r²SCAN+D4 run on InAl3N4 (#38), -2.4% [100] uniaxial strain finished: computed direct band gap = 2.342 eV
GW (G0W0@r²SCAN) run on Zn3SSe2 (#119), +0.8% isotropic strain within the (001) plane finished: computed direct band gap = 2.819 eV